crystal, symmetry, system, method, remark, result
pseudobrookite-type Sc2TiO5, -, valence-band holes, r²SCAN + spin-orbit coupling, -, Seebeck coefficient at 300 K (doping 1e+18 per cm³) 617 μV/K; Seebeck coefficient at 300 K (doping 1e+19 per cm³) 420 μV/K; Seebeck coefficient at 300 K (doping 1e+20 per cm³) 229 μV/K; Seebeck coefficient at 300 K (doping 1e+21 per cm³) 89 μV/K
BiCuSF2, Cmcm, -, r2SCAN meta-GGA, without LO-TO splitting, highest zone-center phonon frequency 453 cm-1